DFT results

compound  case  theory  remark  thermochemical threshold Eth(0 K) [eV]
gas-phase electron-impact dissociative ionization CuF(NH₂) + e⁻ → F⁺ + Cu(NH₂) + 2e⁻  -  B2GP-PLYP-D3(BJ)//ωB97X-D3(BJ)  not checked against measurements; the double hybrid and the other functionals disagree  20.78
dissociative electron attachment to gas-phase La(NH₂)₃ forming NH₂⁻ and La(NH₂)₂  -  CCSD(T)//ωB97X-D3(BJ)  not checked against measurements  3.27
the gas-phase ion-pair formation e⁻ + Li(MeCp) → Li⁺ + MeCp⁻ + e⁻  -  PBE0-D3(BJ)//ωB97X-D3(BJ)  not checked against measurements  7.37
gas-phase ion-pair formation e⁻ + Ru(C4H6)(CO)3 → Ru(CO)3⁻ + 1,3-C4H6⁺ + e⁻  ligand: butadiene  r2SCAN-D4//ωB97X-D3(BJ)  not checked against measurements  9.37
gas-phase dissociative ionization e⁻ + Rh(thd)(CO)2 → Rh(CO)2⁺ + thd + 2 e⁻  thd: 2,2,6,6-tetramethyl-3,5-heptanedionato  ωB97M-V//ωB97X-D3(BJ)  not checked against measurements; a ground state's spin is unsure  11.87
the gas-phase ion-pair formation e⁻ + Ru(C2H4)(CO) → Ru(CO)⁻ + C2H4⁺ + e⁻  -  CCSD(T)//ωB97X-D3(BJ)  not checked against measurements; some of this molecule's thresholds have a large triples correction; a ground state's spin is unsure; spin-contaminated  10.77
the gas-phase dissociative ionization e⁻ + HfF4(AsH3) → HfF3(AsH3)⁺ + F + 2 e⁻  -  PBE0-D3(BJ)//ωB97X-D3(BJ)  not checked against measurements  12.90
gas-phase dissociative ionization e⁻ + InMe2(OAc) → InMe2 + OAc⁺ (rearranged) + 2 e⁻  -  B2GP-PLYP-D3(BJ)//ωB97X-D3(BJ)  not checked against measurements  12.19
gas-phase dissociative ionization e⁻ + SnF4(py) → SnF4⁺ + pyridine + 2 e⁻  py: pyridine  B2GP-PLYP-D3(BJ)//ωB97X-D3(BJ)  not checked against measurements  15.59
gas-phase ion-pair formation e⁻ + LaMeCl2 → LaMeCl⁺ + Cl⁻ + e⁻  -  r2SCAN-D4//ωB97X-D3(BJ)  not checked against measurements  7.27
gas-phase dissociative ionization e⁻ + Rh(EtCp)(C2H4)2 → Rh(C2H4)2 + EtCp⁺ + 2 e⁻  -  r2SCAN-D4//ωB97X-D3(BJ)  not checked against measurements; a ground state's spin is unsure  11.19
gas-phase ion-pair formation e⁻ + AlCl(OtBu) → AlCl⁻ + OtBu⁺ (rearranged) + e⁻  -  B2GP-PLYP-D3(BJ)//ωB97X-D3(BJ)  not checked against measurements  8.73
gas-phase electron–CdCl₂ collision process yielding the CdCl⁺ fragment ion, a neutral Cl atom and 2 free electrons  -  PBE0-D3(BJ)//ωB97X-D3(BJ)  not checked against measurements  12.50
the gas-phase dissociative electron attachment e⁻ + Si(O)HMe → SiHMe + O⁻  -  r2SCAN-D4//ωB97X-D3(BJ)  not checked against measurements  5.14
the gas-phase dissociative electron attachment e⁻ + ZrF4(OH2) → ZrF4⁻ + H2O  -  ωB97M-V//ωB97X-D3(BJ)  not checked against measurements  0.16
gas-phase electron-impact dissociative ionization RuCl₃Br + e⁻ → Cl⁺ + RuCl₂Br + 2e⁻  -  r2SCAN-D4//ωB97X-D3(BJ)  not checked against measurements; a ground state's spin is unsure  15.64
Cl atom elimination from WCl₂Br upon gas-phase electron capture to leave the WClBr⁻ anion  -  PBE0-D3(BJ)//ωB97X-D3(BJ)  not checked against measurements; a ground state's spin is unsure  2.49
gas-phase electron-impact dissociative ionization RuS₂ + e⁻ → S⁺ + RuS + 2e⁻  -  PBE0-D3(BJ)//ωB97X-D3(BJ)  not checked against measurements; a ground state's spin is unsure  13.94
the gas-phase dissociative electron attachment e⁻ + CuCl(SMe2) → Cu(SMe2)⁻ (as loosely held pieces) + Cl  -  B2GP-PLYP-D3(BJ)//ωB97X-D3(BJ)  not checked against measurements; a ground state's spin is unsure  4.21
the gas-phase dissociative ionization e⁻ + BCl(NEt2) → B(NEt2)⁺ + Cl + 2 e⁻  -  ωB97M-V//ωB97X-D3(BJ)  not checked against measurements  11.67
gas-phase dissociative ionization e⁻ + TMDSO → (CH3)2SiHOSiH(CH2)CH3⁺ (rearranged) + H + 2 e⁻  parent molecule: 1,1,3,3-tetramethyldisiloxane  r2SCAN-D4//ωB97X-D3(BJ)  not checked against measurements  9.75
gas-phase dissociative ionization e⁻ + TaF5(thf) → TaF4(thf)⁺ + F + 2 e⁻  thf: tetrahydrofuran  ωB97M-V//ωB97X-D3(BJ)  not checked against measurements  12.36
gas-phase dissociative ionization e⁻ + SH(NMe2) → SH⁺ + NMe2 + 2 e⁻  -  ωB97M-V//ωB97X-D3(BJ)  not checked against measurements  12.92
gas-phase ion-pair formation e⁻ + BMe2Et → BMeEt⁺ + CH3⁻ + e⁻  -  CCSD(T)//ωB97X-D3(BJ)  not checked against measurements  10.34
dissociative electron attachment to gas-phase ZrCl₃(NCO) forming NCO⁻ and ZrCl₃  -  PBE0-D3(BJ)//ωB97X-D3(BJ)  not checked against measurements  1.58
gas-phase dissociative electron attachment e⁻ + GaH(OiPr) → GaH + OiPr⁻  -  B2GP-PLYP-D3(BJ)//ωB97X-D3(BJ)  not checked against measurements  0.73
gas-phase dissociative ionization e⁻ + Mo(O)Me → MoO⁺ + CH3 + 2 e⁻  -  r2SCAN-D4//ωB97X-D3(BJ)  not checked against measurements; a ground state's spin is unsure  10.37
gas-phase dissociative ionization e⁻ + BMe2(CH2tBu) → BMe2 + CH2tBu⁺ (rearranged) + 2 e⁻  -  ωB97M-V//ωB97X-D3(BJ)  not checked against measurements  10.68
the gas-phase dissociative electron attachment e⁻ + SiH(NH2)3 → SiH(NH2)2 + NH2⁻  -  PBE0-D3(BJ)//ωB97X-D3(BJ)  not checked against measurements  3.99
gas-phase electron-impact dissociative ionization SiFBrI₂ + e⁻ → F⁺ + SiBrI₂ + 2e⁻  -  ωB97M-V//ωB97X-D3(BJ)  not checked against measurements  23.69
gas-phase dissociative ionization e⁻ + WCl5(OEt) → WCl5⁺ + OEt + 2 e⁻  -  r2SCAN-D4//ωB97X-D3(BJ)  not checked against measurements; a structure keeps a stray imaginary mode  11.28
gas-phase dissociative ionization e⁻ + VMe4 → VMe3 + CH3⁺ + 2 e⁻  -  CCSD(T)//ωB97X-D3(BJ)  not checked against measurements; some of this molecule's thresholds have a large triples correction  12.22